Computed values

r²SCAN gives trigonal Mg6IrPd2 (P-3m1, no. 164) a ΔEf of -0.4 eV atom⁻¹.

r2SCAN+D3(BJ)-ATM gives a neutral arsenic vacancy in orthorhombic GaAlNAs (P222_1, no. 17) (32-atom supercell, referenced to the pure elements) a ΔEf of 0.1 eV.